[SevenNet-0 (machine-learned potential)] trigonal PbSi7C8 in P3m1: C44 = 89.60 GPa, Poisson's ratio (Hill) = 0.257, longitudinal sound velocity v_l (polycrystalline) = 8.264 km/s, shear sound speed (polycrystalline) = 4.726 km/s, Debye temperature from elastic constants = 695.5 K